DFT results

V_O with H and F added, near the amorphous HfO2/amorphous SiO2 interface, 0.3 Å into the a-HfO2 from interface 1 by TASK (remark: one site in one model; the glass itself may hold the carrier; the same calculation in HSE06 missed its lab check) => (0/-2) charge transition level above the a-HfO2 VBM 4.45 eV